First-principles data

RbGeBrI₂ (space group Cm)
functional: DFT-PBE
hole eff. mass (directional harmonic avg.): 0.336 m_0

ScIn2GaN4 (space group P3m1), -1.2% biaxial strain in the (0001) plane
functional: WC
hole eff. mass (directional harmonic avg.): 0.596 m_0